rev-vdW-DF2 run on an adatom of Al on free-standing monolayer GeSe (puckered) (remark: the same atoms are lower as another defect; its spin or shape changed in this method; not checked against measurements) finished: formation enthalpy of the neutral defect with respect to fcc Al = 1.68 eV
r2SCAN+rVV10 run on two C-for-Se substitutions on adjacent sites of one Se plane in free-standing 2H-phase monolayer WSe2 (remark: a lower bound, as the guest's own compounds aren't counted; not checked against measurements) finished: neutral-defect formation energy (tungsten-rich, C from graphite) = 4.56 eV, neutral-defect formation energy (selenium-rich, C from graphite) = 6.18 eV
HSE06 run on Te-site OH substitutional in a freestanding trigonal-prismatic (2H) WTe2 monolayer (remark: the same atoms are lower as another defect; a lower bound, as the guest's own compounds aren't counted; not checked against measurements) finished: charge-neutral formation energy, W-rich limit, with O2 and H2 molecules as the O and H references = -1.16 eV, charge-neutral formation energy, Te-rich limit, with O2 and H2 molecules as the O and H references = -0.97 eV